Compound  Symmetry  Theory  Calculated band gap E_g [eV]  expt.
CdBr2  No. 186  r2SCAN+D4  3.50  CdBr2 (R-3m): band gap = 4.5 eV